Simulation summary

When tetragonal Ge2 Ti2 Y1 (space group I4/mmm) is calculated with DFT (PBEsol), the DOS within ~0.2 eV of EF is 1.008 states/eV per atom, the polycrystalline shear modulus in the Voigt-Reuss-Hill approximation is 51.85 GPa, the E_VRH is 133.7 GPa, the second-order elastic constant C11 is 139.3 GPa, the second-order elastic constant C12 is 78.07 GPa and the second-order elastic constant C13 is 78.10 GPa.
We ran DFT (r2SCAN) on KNaLiP (space group R3m) (remark: doubtful) and found that its directional harmonic mean hole mass ⟨1/mh*⟩⁻¹ is 0.785 m0.
When tetragonal Ba1 In2 Pt2 (space group I4/mmm) (3 GPa) is calculated with HISS (remark: without LO-TO splitting), the maximum zone-center phonon frequency (no LO-TO splitting) is 163 1/cm.
When tetragonal Ag1 Sn2 (space group I4/mcm) is calculated with DFT (PBEsol), the phonon resistivity ρph perpendicular to c at T = 300 K is 18.91 micro-ohm cm, the phonon resistivity ρph parallel to c at T = 300 K is 17.64 micro-ohm cm, the electron-phonon coupling constant λ is 0.844 and the electronic MFP λe (T = 300 K) is 6.023 nm.
When orthorhombic Al4 Au4 Hf1 Zr3 (space group Imm2) is calculated with DFT (r2SCAN), the V/N is 18.6 Å^3/atom.
When antiperovskite Mn3InN (space group Pm-3m) is calculated with MS2, the E_f is -0.22 eV/atom.
When monoclinic Cs2 Mg1 S1 Te2 Zn1 (space group Cm) is calculated with DFT (r2SCAN), the E_f is -1.19 eV/atom.
When rhombohedral Ga1 Ir3 Lu2 (space group R3̄m) is calculated with DFT (r2SCAN), the calculated band gap Eg is 0.00 eV.
We ran r²SCAN+D3(BJ)-ATM on tetragonal Se4 Sn1 Zn2 (space group P4̄2m) and found that its V/N is 25.1 Å^3/atom.
We ran DFT (PBEsol) on rhombohedral Be1 Hg2 Te4 Zn1 (space group R3m) (+1.2% biaxial strain parallel to (101̄0)) (remark: without LO-TO splitting) and found that its maximum zone-center phonon frequency (no LO-TO splitting) is 450 1/cm.
We ran DFT (PBEsol) on trigonal I1 O6 Sc1 Sn1 (space group P312) (remark: doubtful) and found that its directional harmonic mean hole mass ⟨1/mh*⟩⁻¹ is 0.452 m0.
When trigonal Al1 P1 S1 Sn1 (space group P3m1) is calculated with vdW-DF3-opt1, the V/N is 24.2 Å^3/atom.
We ran DFT (PBEsol) on rhombohedral As1 Cd1 Lu1 S1 (space group R3m) and found that its V/N is 27.8 Å^3/atom.
We ran DFT (PBEsol) on orthorhombic Al1 Ga2 Ir6 Zn3 (space group Immm) and found that its E_f is -0.42 eV/atom.
When triclinic Ag1 Au1 Hg1 Se1 Si1 Te3 (space group P1) is calculated with hybrid DFT (HSE06), the calculated band gap Eg is 0.74 eV.
We ran BLYP on monoclinic As1 P1 S4 Sc6 (space group C2/m) (remark: doubtful: it includes the strain energy of another functional's geometry) and found that its Sc₃AsS₂–Sc₃PS₂ mixing energy (P3̄m1 endmembers as reference) is 1.467 meV atom⁻¹.
When tetragonal Cl4 Fr2 Sn1 (space group I4/mmm) is calculated with DFT (PBEsol), the directional harmonic mean hole mass ⟨1/mh*⟩⁻¹ is 0.195 m0, the polycrystalline shear modulus in the Voigt-Reuss-Hill approximation is 7.08 GPa, the E_VRH is 18.90 GPa, the second-order elastic constant C11 is 42.41 GPa and the second-order elastic constant C12 is 5.56 GPa.
When hexagonal Au1 Ga1 (space group P6₃/mmc) (fixed AuSn cell) is calculated with DFT (PBEsol), the ρ0λ within the basal plane is 9.965 10⁻¹⁶ Ω m² and the ρλ along the c-axis is 11.27 10⁻¹⁶ Ω m².
When rhombohedral B2 Ga5 In1 Sb8 (space group R3m) is calculated with HISS, the calculated band gap Eg is 0.00 eV.
When rhombohedral F6 Hf1 Mn1 (space group R3̄) is calculated with r²SCAN+rVV10 (remark: doubtful: it relaxed to a cell whose proportions differ from the given one's by over 8%), the E_f is -3.65 eV/atom.
When cubic Cu1 Ni1 Sb1 (space group F4̄3m) is calculated with hybrid DFT (HSE06) (remark: without LO-TO splitting), the maximum zone-center phonon frequency (no LO-TO splitting) is 238 1/cm.
When Sc3Al (space group I4/mmm) is calculated with PET-OMat-S (machine-learned potential), the E_f is -0.20 eV/atom.
We ran HSE06+D3(BJ) on AlSiS (space group R-3m) (+1.5% biaxial strain in the (0001) plane) and found that its calculated band gap Eg is 1.86 eV.
When tetragonal Hf2 Mo1 (space group I4/mmm) (fixed Ti₂Mo cell) is calculated with DFT (PBEsol), the lowest ω_opt(Γ) (< 0 if imaginary) is 118.7 1/cm.